First-principles data

With HSE06+D3(BJ), we obtain for LiSO3F (space group #12) (ε_biax = +1.5% in the (001) plane) (remark: without LO-TO splitting) a highest phonon wavenumber at q = 0 (without LO–TO splitting) of 1368 cm-1.